DFT results

| compound | case | method | remark | areal density of contacts from the film's Hf to the electrode's Ru [per nm²] | shortest length of contacts from the film's Hf to the electrode's Ru [Å] | mean length of contacts from the film's Hf to the electrode's Ru [Å] |
|---|---|---|---|---|---|---|
| orthorhombic (Pca2_1) Hf$_{0.5}$Zr$_{0.5}$O$_{2}$(111) ferroelectric capacitor with Ru(0001) electrodes at zero bias | 6 cation planes thick, ordered alloy, hcp Ru strained to fit the film, single domain, polarization counted from cubic fluorite, with Ga in place of all the outermost cations and 1/2 O removed for each outermost cation at its top interface, polarized toward the top interface, at the interface that the polarization points away from | r2SCAN+rVV10 | not checked against measurements; an interface reacted | 15.5 | 3.01 | 3.43 |
| orthorhombic (Pca2_1) HfO$_{2}$(111) ferroelectric capacitor with Ru(0001) electrodes at zero bias | 6 cation planes thick, hcp Ru strained to fit the film, abrupt single-domain model, polarization counted from cubic fluorite, with 1 O removed for each outermost cation at its top interface, polarized toward the top interface, at the interface that the polarization points toward | r2SCAN+rVV10 | not checked against measurements | 44.6 | 2.55 | 3.16 |